Crystal & System & Functional & Remark & Initial-state O 1s binding-energy shift from the perfect crystal (one atom 3.6 Å from the defect's centre, the lower in value of 2 sorts there) [eV] & Initial-state O 1s binding-energy shift from the perfect crystal (one atom 3.6 Å from the defect's centre, the higher in value of 2 sorts there) [eV] & Initial-state O 1s binding-energy shift from the perfect crystal (one atom 3.7 Å from the defect's centre) [eV] & Initial-state O 1s binding-energy shift from the perfect crystal (one atom 4.6 Å from the defect's centre) [eV] & Initial-state O 1s binding-energy shift from the perfect crystal (one atom 5.1 Å from the defect's centre) [eV] \\
\hline
cubic yttrium oxide & complex of a silicon substitutional on yttrium and an aluminum substitutional on yttrium (Si(Y)–Al(Y)), net charge -1, on 6-fold Y (Y–O distance 2.28 Å) and 6-fold Y (Y–O distances 2.25 to 2.33 Å) sites & r2SCAN & such values missed their lab check & -0.82 & 0.35 & -0.11 & -1.07 & -0.56 \\